Simulation summary

MgPd$_{2}$Ag (Fm$\bar{3}$m)
functional: MACE-MPA-0 (machine-learned potential)
remark: without LO-TO splitting
top zone-centre optical mode: 213 1/cm

RuCoCu$_{2}$Al$_{2}$ (Fmm2)
functional: DFT (PBEsol)
density of states within about 0.2 eV of the Fermi energy: 0.863 states/eV per atom
DOS spin polarization near E$_{F}$: -3.18 %
maximum site-projected spin moment: 1.165 Bohr magnetons